Computed values

With PBE0, we obtain for Al3AsPSb [#20] (remark: doubtful: it includes the strain energy of another functional's geometry) an energy of mixing from Al3As2Sb and Al3P2Sb in the I-4m2 structure of 0.504 meV/atom.